With LAK, we obtain for ordered Sn₀.₃₇₅Si₀.₁₂₅Ge₀.₅ [No. 215] (remark: doubtful: it includes the strain energy of another functional's geometry) an energy of mixing from SiGe and SnGe in the F-43m structure of 43.67 meV/atom.